Computed values

HSE06 hybrid DFT predicts that a (100) film of ZrMo4 (about 7 Å thick ({210} on the underlying cubic axes)) has a calculated band gap of 0.00 eV.
DFT-LDA predicts that Br1 Ca2 Fe1 O3 (No. 129) (remark: not the ground state) has a calculated band gap of 0.00 eV.
HSE06 hybrid DFT predicts that Mn1 Pt6 Zn5(010) surface (No. 65) (film 12.0 angstroms in thickness) (remark: not the ground state) has a calculated band gap of 0.00 eV.
GGA-PBEsol gives ilmenite-type NaMnCl$_{3}$(10$\bar{1}$1) surface (film 10.8 angstroms in thickness) a calculated band gap of 1.82 eV.
HSE12s+SOC predicts that a (001) thin film of Au1 Bi1 (thickness: approx. 12 Å) has a calculated band gap of 0.00 eV.
DFT-LDA gives a (001) film of Pt6Ni2Al (about 8 Å thick (on the ordered crystal's own axes), with Ir for the outermost Pt) a calculated band gap of 0.00 eV.
GGA-PBEsol gives Fe1 Ti4 (No. 87) a calculated band gap of 0.00 eV.
HSE03 gives Ge3 Ni2 O8(110) surface (No. 12) (film 14.6 angstroms in thickness) a calculated band gap of 3.35 eV.
r2SCAN meta-GGA predicts that V2O3 (C2/m) has a calculated band gap of 0.00 eV. As measured, V2O3 (phase not stated) has a band gap of 0.6 eV (approximate, insulating phase below about 150 K).
r2SCAN meta-GGA predicts that Co2NiPd2Pt5Cu6 (P1) has a calculated band gap of 0.00 eV.
GGA-PBEsol gives Ba2 In1 Te4(001) surface (No. 11) (film 9.3 angstroms in thickness) a calculated band gap of 0.00 eV.
GW (G0W0 from r²SCAN) predicts that Cd4MgZnS6 (P1) has a calculated band gap of 2.76 eV.
HSE06 hybrid DFT predicts that Cu3 Mn1 N1 (No. 221) has a calculated band gap of 0.00 eV.
HISS gives a (0001) thin film of In3 Sc1 Zr3 (thickness ≈ 12 Å, indices referred to the ordered cell, Al substituted for the outermost In) a calculated band gap of 0.00 eV.
GGA-PBEsol predicts that Al1 N1(110) surface (No. 136) (film 9.4 angstroms in thickness) has a calculated band gap of 2.18 eV. Experimentally, bulk Al1 N1 (phase not stated) has a band gap of 6.2 eV (298 K, second group's measurement, ±0.1 eV, optical absorption).
HISS gives Al7 Co6 Ga1 (No. 6) a calculated band gap of 0.00 eV.
HSE03 gives a (110) thin film of Ag1 Cu3 (thickness ≈ 8 Å, indexed as {100} in the underlying cubic cell, In substituted for the outermost Ag) a calculated band gap of 0.00 eV.
HSE06 hybrid DFT predicts that Ca1 H1 P1 Zn1(11$\bar{2}$0) surface (No. 166) (film 4.0 angstroms in thickness) has a calculated band gap of 2.73 eV.
r2SCAN meta-GGA predicts that As2 Ga1 In5 P4 (No. 8) has a calculated band gap of 0.72 eV.
GGA-PBEsol predicts that a (110) film of Nb2IrPd (about 8 Å thick, with V for the outermost Nb) has a calculated band gap of 0.00 eV.
r²SCAN+SOC predicts that Ga2 La1 Pd1 Si1(100) surface (No. 44) (film 4.2 angstroms in thickness) has a calculated band gap of 0.00 eV.
HISS+SOC gives a 2D slab of Te2 V3 (No. 139) (layer number N = 1) a calculated band gap of 0.00 eV.
GGA-PBEsol predicts that α-PbO2-type GeO2 (Pbcn) has a calculated band gap of 1.90 eV. Experiment gives GeO2 (rutile, P42/mnm) a band gap of 4.68 eV.
r2SCAN meta-GGA predicts that Cr1 Rh1 (No. 65) has a calculated band gap of 0.00 eV.